DFT results

Calculations on a neutral W-on-Se antisite (site 5 of 7) in WMo3SSe7 in P3m1 (36-atom cell, from the pure elements) with DFT (PBE) (remark: doubtful: it includes the strain energy of another functional's geometry) yield a formation energy E_f of 5.50 eV.

Calculations on the point defect Vac_{N}^{×} (next to 6 Ti) in HfTi3CN3 in P4/mmm (32-atom simulation cell, with respect to the elemental phases) with PET-OMAD-S (machine-learned potential) yield a formation energy E_f of 2.89 eV.

With SevenNet-l3i5 (machine-learned potential), we obtain for Cr5Te5S3 in Cm a heat of formation of -0.42 eV/atom.

Calculations on a sheet of Ca2CuO2Br2 with PW91 (remark: doubtful) yield a density of states within about 0.4 eV of the Fermi energy of 0.115 states/eV per atom.

With r2SCAN+D3(BJ), we obtain for the point defect As_{Se} (site 3 of 3) in Sn2TiSe6 in P-3m1 (site fraction 1/24) a lattice parameter a of 3.736 Å, a c of 18.59 Å, a ⟨d⟩ from the doped site to its 3 NNs of 2.706 Å and an atomic volume change ΔΩ/Ω0 of -0.147 %.

With DFT (PBEsol), we obtain for HfSnS4 in Pc a hole effective mass (harmonic mean over directions) of 0.510 m₀, a VRH shear modulus G of 40.21 GPa, an aggregate Young's modulus Y (VRH) of 104.6 GPa, a Poisson's ratio from the Hill-averaged bulk and shear moduli of 0.301 and an isotropic aggregate VP of 4.883 km/s.

Calculations on Ba2Si (111) in Fm-3m (13.9 Å thick) with DFT (PBE) (remark: doubtful: it includes the strain energy of another functional's geometry) yield a surface formation energy of 0.32 J/m2.

Calculations on Al2NP (11-20) in P3m1 (3.4 Å thick) with HSE06 hybrid DFT yield a calculated lowest direct band-gap energy E_dir of 3.738 eV.

Calculations on the point defect O_{F} (1-fold site) in AlTlF4 in P4/mmm (with 12.5% oxygen) with DFT-LDA (remark: doubtful: the moment doesn't fit the electron count, so bands are partly filled on this k-mesh) yield a net μ_spin per cell of 0.601 μ_B and a largest atomic spin magnetic moment of 0.406 μ_B.

With PBE+D3, we obtain for InAgRbCsCl6 in F-43m an effective mass of electrons of 0.27 m₀.

With r2SCAN meta-GGA, we obtain for half-Heusler NiScSb (110) in F-43m (10.7 Å thick) an IP of 3.86 eV.

With PBE+D3(BJ), we obtain for Sb substituting for W in NbWS3Se in P3m1 (1 in 4) a lattice parameter a of 3.338 Å, a c of 11.99 Å, a ⟨d⟩ from the doped site to its 6 NNs of 2.638 Å and an atomic volume change ΔΩ/Ω0 of 3.902 %.